First-principles data

Task: estimate the MGGAC result for ordered KCl0.2I0.8 [No. 71].
Answer: calculated Eg^dir 5.448 eV